crystal & space group & system & method & remark & relaxation volume (charge -1, Fermi level at the valence band top) [Å³] & relaxation volume (charge -1, Fermi level at the conduction band bottom) [Å³] & slope of the formation energy with tensile biaxial strain in the (001) plane (charge -1, Fermi level at the valence band top) [meV/%] & slope of the formation energy with tensile strain under uniaxial stress along [100] (charge -1, Fermi level at the valence band top) [meV/%] \\
\hline
monoclinic HfO$_{2}$ & P2$_{1}$/c, #14 & ($\mathrm{Si_{Hf}}$ + $\mathrm{Lu_{Hf}}$) complex, most stable configuration of each charge state & DD-r²SCAN & not checked against measurements & 7.0 & 5.8 & -28 & -130 \\